{"formula": "K2PdH6", "sg": "Fm-3m, #225", "xc": "HSE06", "calculated band gap [eV]": 4.36}
{"formula": "KAcS2", "sg": "I41/amd, #141", "xc": "HSE06", "calculated band gap [eV]": 3.50}
{"formula": "MgAlBiTe", "sg": "R3m, #160", "xc": "r²SCAN+rVV10", "calculated band gap [eV]": 0.79}
{"formula": "Cu6HgTi2Se8", "sg": "P-4m2", "xc": "HSE06", "calculated band gap [eV]": 1.27}
{"formula": "MAX-phase Zr2InN", "xc": "r2SCAN", "calculated band gap [eV]": 0.00}
{"formula": "ZrI3", "sg": "Pmmn, #59", "xc": "r²SCAN+rVV10", "calculated band gap [eV]": 0.26}
{"formula": "ZnSi7P2", "sg": "I-4m2, #119", "xc": "HSE06", "calculated band gap [eV]": 0.83}
{"formula": "Cs6Ti2O7", "sg": "P21/c", "xc": "r2SCAN", "calculated band gap [eV]": 4.04}
{"formula": "CdMn5Al4As4Se6", "sg": "R3m, #160", "xc": "HSE06", "calculated band gap [eV]": 0.92}
{"formula": "Cu2AlBSe4", "sg": "I-4", "xc": "HSE06", "calculated band gap [eV]": 2.64}
{"formula": "La2MgB2O7", "sg": "P-421m, #113", "xc": "HSE06", "calculated band gap [eV]": 6.50}
{"formula": "NaInSn3Ge2", "sg": "P21212, #18", "xc": "HSE06", "calculated band gap [eV]": 0.42}
{"formula": "Zn8Al16O31", "sg": "R3m, #160", "xc": "TASK", "calculated band gap [eV]": 4.53}
{"formula": "AlWO4", "sg": "Immm, #71", "xc": "HSE06", "calculated band gap [eV]": 2.29}
{"formula": "YCu2ScTe4", "sg": "P2/m, #10", "xc": "HSE06", "calculated band gap [eV]": 0.73}
{"formula": "Ag3PO4", "sg": "P-43n", "xc": "HSE06", "calculated band gap [eV]": 1.77}